Computed values

With HSE06, we obtain for YScPd [Pnma] a DOS within ~0.4 eV of EF of 0.869 states/eV per atom.
Calculations on the (110) surface of UAu2Al2 [Cmme] (4.3 Å film) with r²SCAN (remark: not the ground state) yield an E_vac − EF of 4.2 eV.
With r²SCAN, we obtain for a strontium atom occupying an yttrium lattice site in YBaSe₂F [P4/mmm] (site fraction 1/8) an a-axis length of 5.608 Å, a c-axis lattice parameter of 4.362 Å, an average distance from the impurity site to the 2 nearest atoms of 2.405 Å and a volume change per atom of 0.860 %.
With r²SCAN, we obtain for indium on a lattice site in aluminum [I4/mmm] (site fraction 1/36) an a-axis length of 2.827 Å, a c-axis lattice parameter of 4.052 Å, an average distance from the impurity site to the 12 nearest atoms of 2.908 Å and a volume change per atom of 1.706 %.
Calculations on the (10-10) facet of Sr₆SiSn₂ [P-62m] (22.4 Å thick) with r²SCAN+D3(BJ)+SOC (remark: doubtful: it includes the strain energy of another functional's geometry) yield a surface energy per unit area of 0.7 J/m2.
With LDA, we obtain for the (110) surface of Ti3Nb2Ru5 [P4/mmm] (6.5 Å film) (remark: doubtful: it includes the strain energy of another functional's geometry) a surface energy per unit area of 2.9 J/m2.
Calculations on CuCoHf₂ [P4/mmm] with PBEsol+DMFT yield a calculated band gap of 0.0 eV.
Calculations on a calcium atom occupying a titanium lattice site in TiZrSe₄ [P2/m] (site fraction 1/4) with OFR2 yield a DOS within ~0.4 eV of EF of 0.333 states/eV per atom.
With r²SCAN, we obtain for the (110) surface of BaY4In5 [P4/mmm] (8.0 Å film) an E_vac − EF of 3.5 eV.
With r²SCAN, we obtain for a neutral boron vacancy (next to 4 N) in B₃N₂As [I-4m2] (pure-element reservoirs, 30-atom supercell) (remark: doubtful) an E_f of -0.3 eV.
With r²SCAN+D3(BJ)-ATM, we obtain for the (110) facet of Pd₂ZrMg [Fm-3m] (6.9 Å thick) an E_vac − EF of 4.0 eV.
With PET-OMat-S (machine-learned potential), we obtain for WTaGe [P-62m] a C44 of 113.8 GPa, a max. Γ phonon freq. (computed cell) of 297.6 cm-1, a ν_VRH of 0.309, a longitudinal sound velocity vl (polycrystalline) of 4.852 km/s, a S-wave velocity of the polycrystalline material of 2.551 km/s and a Debye temperature from elastic wave velocities of 335.5 K.
With r²SCAN, we obtain for a manganese atom occupying an aluminum lattice site (12-fold site) in epsilon-Al₈Fe₅ (site fraction 1/16) (remark: doubtful) a net magnetic moment of the simulation cell (spin only) of 21.33 μB.
Calculations on a neutral nickel vacancy (next to 4 Cu and 8 Ni) in Cu₄Ni₃ [I4/mmm] (35 atoms per supercell) with r²SCAN (remark: doubtful) yield a spin polarization around the Fermi energy of -39.19 % and a net magnetic moment of the simulation cell (spin only) of 6.111 μB.
With PBEsol, we obtain for Zr substituting for Ba in Ba2LaTaO6 [R-3] (1 in 8) a calculated largest energy gap near the Fermi level of 3.079 eV and a calculated occupied-unoccupied gap of 0.553 eV.
With r²SCAN+SOC, we obtain for a germanium atom occupying a vanadium lattice site in L12 Co₃V (site fraction 1/8) a substitution energy E_sub of 0.5 eV.
With OFR2, we obtain for InPt₆W [P4/mmm] a DOS within ~0.4 eV of EF of 0.647 states/eV per atom.
With r²SCAN+rVV10, we obtain for a neutral silicon vacancy in AlBaSiF [P4/nmm] (pure-element reservoirs, 32-atom supercell) (remark: doubtful) an E_f of 1.6 eV.
Calculations on the (11-20) facet of Sn₂Cu₂Pd [P-6m2] (4.4 Å thick) with r²SCAN yield an average distance from each atom to its closest neighbor of 2.649 Å, a film thickness measured between the outermost atomic centers of 2.555 Å and a smallest interatomic separation of 2.633 Å.
With PBEsol, we obtain for In₃Ag₇ [C2/m] a mean atomic volume of 18 Å³/atom.
Calculations on the (100) surface of Ca2MgNi2 [Immm] (10.3 Å film) with HSE06 yield a calculated band gap of 0.0 eV.
With HSE12s, we obtain for the (101) facet of VTi₄Ge₃ [I4/mcm] (8.8 Å thick) a DOS within ~0.2 eV of EF of 0.573 states/eV per atom.
Calculations on Zn substituting for Ga in Sc4Au2CuGa [R-3m] (1 in 4) with HSE06 yield a DOS within ~0.4 eV of EF of 0.485 states/eV per atom.
Calculations on InRh₂La₅ [Fmmm] with HSE06 yield a DOS within ~0.4 eV of EF of 0.873 states/eV per atom.
With r²SCAN+rVV10, we obtain for the neutral oxygen self-interstitial in Sn₂Ti₆O [P-3m1] (27 atoms per supercell) a DOS within ~0.4 eV of EF of 0.768 states/eV per atom.
With MGGAC, we obtain for SrCuAs [P63/mmc] a calculated minimum direct band gap of 0.944 eV.
Calculations on a neutral oxygen vacancy (site 5 of 8) in Ga₂Cd₃GeO₈ [Cm] (pure-element reservoirs, 28-atom supercell) with PBEsol yield an E_f of 2.8 eV.
Calculations on ZrHfSe₂H₄ [Pm] with AM05 yield a calculated band gap of 0.2 eV.
Calculations on AgAsO₃ [R-3] with HSE06 yield a calculated largest energy gap near the Fermi level of 2.204 eV and a calculated occupied-unoccupied gap of 2.204 eV.
With r²SCAN, we obtain for the (010) facet of Sr₂N₂F [C2/c] (8.4 Å thick) an E_vac − EF of 2.1 eV.
With HSE06, we obtain for Fe substituting for Mn in MnBi2S4 [I41/amd] (1 in 4) (remark: doubtful) a calculated largest energy gap near the Fermi level of 1.312 eV.
Calculations on a neutral Zr vacancy in Y5Zr3N8 [R-3m] (32-atom cell, from the pure elements) with HSE06 (remark: doubtful: it includes the strain energy of another functional's geometry) yield an E_f of 5.4 eV.